Q: What does PET-MAD-S 1.6 (machine-learned potential) give for ZrHfY4N6 in C2/m ((001) in-plane biaxial strain of -3.6%)?
A: The energy difference ΔE with respect to the unstrained lattice is 45.33 meV per atom and the avg. in-plane stress (+ = tension) is -15.53 GPa.

Task: estimate the rev-vdW-DF2 result for Te2As2S in R-3m (at a pressure of 2 GPa).
Answer: lowest zone-centre optic mode frequency (negative when imaginary) 54.26 cm⁻¹, average κ_L at room temperature 2.357 W/mK, in-plane (⊥ c) lattice thermal conductivity at room temperature 2.933 W/mK and directionally averaged lattice thermal conductivity at room temperature without isotope scattering 2.367 W/mK

Task: estimate the r2SCAN result for TiPbF6 in Fm-3m (+3% [001] uniaxial strain).
Answer: lowest zone-centre optic mode frequency (negative when imaginary) -27.38 cm⁻¹, average ε_∞ 2.352 and direction-averaged n(0) 1.534

Task: estimate the HSE06 result for InTlCu2Se4 in I-4.
Answer: theoretical E_g 0.2 eV

Q: What does HSE06 give for PbZrCaO5 in P-1?
A: The theoretical E_g (direct) is 3.143 eV.

Task: estimate the PBEsol result for SrAg2PbS4 in I222 (on the lattice of SrAg2GeS4).
Answer: lowest zone-centre optic mode frequency (negative when imaginary) 27.48 cm⁻¹

Task: estimate the HSE06 result for NiRu in P4/mmm.
Answer: theoretical E_g 0.0 eV

Q: What does LAK give for SrPb2SnO in P4/mmm?
A: The theoretical E_g is 0.0 eV.